DFT-r2SCAN predicts that pyrochlore yttrium iridate has a lead of the lowest order, collinear or not, over parallel spins of 0.0 meV per magnetic atom.
DFT-r2SCAN gives hexagonal Mn₅Si₃ a lead of the lowest order, collinear or not, over parallel spins of 0.0 meV per magnetic atom.
DFT-r2SCAN predicts that Cr5Se6S2 in P-3m1 has a lead of the lowest order, collinear or not, over parallel spins of 12 meV per magnetic atom.
DFT-r2SCAN predicts that CoNb3S6 in P6322 has a lead of the lowest order, collinear or not, over parallel spins of 10 meV per magnetic atom.